Crystal	System	Method	Remark	Result
thermal (non-plasma) ALD of Co onto Co(0001) with sequential Co(iPr-amd)2 and SiH4 exposures, Co(iPr-amd)2 first	doses: 10 Pa for 2 s then 100 Pa for 10 s, with 5 s purges, iPr-amd: N,N'-diisopropylacetamidinate	a mean-field microkinetic model on RPBE//rev-vdW-DF2 (worse than guessing on published processes)	this model missed its lab check; the precursor already loosens a ligand as it lands; the model has no sink for the precursor's carbon, so any that stays limits growth; the precursor may be bound too weakly, as this method favours another spin; saturation is unsure, as dense layers rebuild the surface; no growth of Co, with solid Si favoured; that may be false, as this functional puts deposition too far uphill	net Co deposition per ALD cycle at 100 °C 0.00 atoms/nm²; net Co deposition per ALD cycle at 200 °C 0.00 atoms/nm²; net Co deposition per ALD cycle at 300 °C 0.00 atoms/nm²; net Co deposition per ALD cycle at 400 °C 0.00 atoms/nm²
rocksalt-structured Al0.67Sc0.33N with 2.08% of its cation sites taken by Zn and 2.08% by Ti	no applied stress, one SQS realization with cell contents Al30Sc16TiZnN48	r²SCAN+rVV10	the same calculation in HSE06 missed its lab check	calculated band gap (counting any defect levels) 1.35 eV
gas-phase dissociation AlMe2(hmds) → AlMe(hmds) + CH3	hmds: bis(trimethylsilyl)amido	PBE0-D3(BJ)//ωB97X-D3(BJ)	not checked against measurements	bond dissociation energy at 0 K 3.47 eV
an interstitial N2 molecule in amorphous In-Ga-Zn oxide (In:Ga:Zn = 10:1:1)	-	hybrid DFT (HSE06)	a learned potential made the glass; not checked against measurements; a lower hop is often missed; one hop doesn't show how mobile it is	standard deviation across sites adjoining voids of the lowest barrier height ΔE‡ for one-step relocation of N2 (net charge 0) 0.68 eV